Simulation summary

Calculations on one impact of a neutral 25 eV Ne atom on fluorinated m-HfO2(-111) (18.3 F/nm²) (θ = 0°, impact point 0.1 Å from the uppermost Hf atom, impact parameter 0.54 Å to an F at +1.8 Å and 0.10 Å to an Hf at 0 Å relative to the top, Ts = 0 K, depth positive below the highest host atom, negative above) with r2SCAN molecular dynamics (remark: one trajectory, not a mean) yield a kinetic energy of the slab (at 0.8 fs) of 0.00 eV, a kinetic energy of the slab (at 5 fs) of 0.00 eV, a kinetic energy of the slab (at 9.3 fs) of 0.17 eV, a kinetic energy of the slab (at 13.5 fs) of 5.98 eV, a kinetic energy of the slab (at 16 fs) of 12.35 eV and a kinetic energy of the slab (at 24.8 fs) of 13.72 eV.